Calculated properties

With r2SCAN, we obtain for Ti_Ga at the As-core Lomer edge dislocation in GaAs (F4̄3m) (Burgers vector 1/2⟨110⟩, line along ⟨110⟩, glide plane (001), core structure: 5/7 ring, one defect per 16.0 Å of line) (remark: the crystal between the cell's cores is strongly sheared) a d_min(Ti–X) in bulk, X = any neighboring atom, charge state 0 of 2.51 Å, a net charge on the titanium atom from Löwdin population analysis, for the bulk defect with total charge 0 of 0.92 e, a Hirshfeld μ(Ti), bulk site, charge state 0 of 0.88 μB and a relaxation volume Ω_rel in the bulk for charge state 0 of 5.9 Å^3.